Calculated properties

Q: What does r2SCAN meta-GGA give for the RuCo$_2$GeSi$_2$ (110) surface (space group P4mm) (8.1 Å film)?
A: The net spin moment is 0.2 μB/atom.

Q: What does PBEsol+DMFT give for the Fe$_3$Pt$_2$Ni (100) surface (space group C2/m) (19.2 Å film)?
A: The largest paramagnetic-state d-shell local moment at long times is 2.671 μB and the max. instantaneous d moment is 2.863 μB.

Q: What does optPBE-vdW give for the Ga$_3$Al$_2$P$_3$Sb$_2$ (100) surface (space group Imm2) (8.1 Å film)?
A: The EA is 4.2 eV.

Task: estimate the HSE06 hybrid DFT result for $\mathrm{Ta_{Hf}}$ in Hf$_2$Zr$_3$TiN$_6$ (space group C2/m) (1 in 6).
Answer: N(E) within ~0.4 eV of E$_F$ 0.306 states/eV per atom